Compound & Space group & System & Method & Electronic density of states near the Fermi level (within about 0.2 eV) [states/eV per atom] \\
\hline
CoNiSi4 & R-3m & (10-10) surface, 6.5 Å film & GGA-PBEsol & 0.518 \\
2H-TaS2 & P63/mmc & sheet, 4 layers & r2SCAN+D3(BJ) & 0.759 \\
Ga2 Zr3(1 0 0) surface & P4/mbm, No. 127 & 10.9 Å film & RPBE & 1.268 \\
bcc W(1 1 0) surface & - & 8.9 Å film & r²SCAN & 0.671 \\